Calculations on Ge on Si's site next to Ge on Si's site in α-quartz SiO2 (P3221) (charge -1, spin 1/2, about C1 symmetry, nucleus: O with 1 Si at 1.58 Å and 1 Ge at 1.80 Å, 1.8 Å from the atom with the most spin) with HSE06 (remark: this charge is never the stable one) yield a p-orbital spin population in the atom's PAW sphere of 0.012 electrons.